First-principles data

Q: What does DFT-r2SCAN give for hcp elemental thallium?
A: The lattice constant a is 3.535 Å and the lattice parameter c is 5.563 Å.
Experimentally, it has a = 3.457, c = 5.525 Å (α).